DFT results

Within DFT (r2SCAN), U5C2OS2 (R3m) is found to have a mass that the first step takes up as Fe of 1.1 %.
Within DFT (r2SCAN), U2As3Se (P4mm) is found to have a mass that the first step takes up as Fe of 2.1 %.